Calculations on a neutral Ge vacancy (site 3 of 4) in Ge2Si3C2 [Cm] (42-atom cell) with HSE06 (remark: doubtful: the run may have ended in a false, metastable or unconverged electronic or spin state) yield a D(E) averaged from about 0.4 eV below to about 0.4 eV above E_F of 0.169 states/eV per atom.